Calculated properties

Crystal	Symmetry	Case	Functional	Remark	Result
AsTeS₃	P2₁/m	-	r2SCAN+rVV10	-	mean atomic volume 24.5 Å3/atom
Tm₄S₃	R-3m	-	r2SCAN+D4	4f moments left out	net magnetization 0.00 Bohr magnetons per atom
Fe₂IrGa	F-43m	-	Meep, on r2SCAN	-	image contrast of the mask's dense lines 96.2 %; mask-induced best-focus difference between two pitches 7.2 nm
Ca3Cu4Si4	Immm	-	r2SCAN	-	clean-limit coherence length (r2SCAN) 4961 nm; λL (clean limit, r2SCAN) 51 nm; electron–phonon coupling constant times mean square phonon energy in r2SCAN 206 meV²; ωln 18.5 meV
η-Nb₃Fe₃N	-	-	r2SCAN	-	calculated electronic band gap 0.00 eV
P₄O₇S	P-1	-	HSE06	-	calculated minimum direct band gap 5.31 eV
Si2Se	Cmcm	(010) surface	r2SCAN	-	ionization energy 4.92 eV
calcite-type GaBO₃	-	-	HSE06	-	hole Fermi surface complexity factor (HSE06) 5.0; mh* in the lightest direction (HSE06) 2.04 mₑ; HSE06 hole effective mass along the heaviest direction 3.28 mₑ; minimum vertical separation between the two highest valence bands near the VBM (HSE06) 0.01 eV; assured hole Fermi surface complexity factor (HSE06) 2.4; assured valence-band density of states effective mass at the HSE06 level 3.42 mₑ
ferroelectric LiTaO₃	-	-	the Bethe-Salpeter equation (on r2SCAN's bands, from G0W0's gap)	-	calculated E_opt (lowest bright exciton, QP gap from G0W0) 5.42 eV
thortveitite-type Cd₂As₂O₇	-	-	PBE0	-	calculated minimum direct band gap 4.93 eV; calculated band gap in the presence of spin-orbit coupling 4.46 eV; density 5.31 g/cm3; formation energy ΔEcp relative to the most competing phases -5 meV per atom
CoPtF6	R-3	-	Boltzmann equation in r2SCAN	-	relative coherence contribution to the lattice thermal conductivity at 300 K (BTE, r2SCAN) 3.00 %; average phonon broadening relative to mode frequency at 300 K from the BTE with the r2SCAN functional 2.40 %
Mg₂CdO₃	I4/mmm	-	r2SCAN+rVV10	-	ΔEf -2.33 eV atom⁻¹
GaNbI8	Cmcm	(101) surface	r2SCAN+U	-	γ_surf 0.04 J/m^2
Mg4ZnSe5	R3m	-	ensemble Monte Carlo (on r2SCAN's valleys corrected by HSE06)	still rising where the simulation ends	maximum electron drift velocity 1.72 10⁷ cm/s
La2SnO5	Pnma	-	r2SCAN	-	compression modulus 143 GPa
ZnGeTeO₆	P312	-	r2SCAN	-	calculated electronic band gap 2.70 eV